Computed values

Calculations on a single Mn adatom at an A step (with a square microfacet) of Ag(111) with transition-state theory on RPBE with r²SCAN+rVV10's prefactor (remark: the same calculation in r2SCAN+rVV10 missed its lab check on barriers; the adatom is metastable, as it's lower once it enters or rearranges the surface; the prefactor is assumed, and may be tenfold off; only a scale, as the barrier is under 3 kT) yield a per-path rate constant for interlayer exchange down the step at 250 °C of 1.2e+11 s⁻¹ and a per-path rate constant for interlayer exchange down the step at 400 °C of 2.2e+11 s⁻¹.
Calculations on Mn/Al(100), single adatom at a close-packed step with transition-state theory on PBEsol with r²SCAN+rVV10's prefactor (remark: the same calculation in r2SCAN+rVV10 missed its lab check on barriers; the adatom is metastable, as it's lower once it enters or rearranges the surface; the prefactor is assumed, and may be tenfold off) yield a per-path rate constant for interlayer exchange down the step at 25 °C of 7.2e+10 s⁻¹ and a per-path rate constant for interlayer exchange down the step at 100 °C of 1.7e+11 s⁻¹.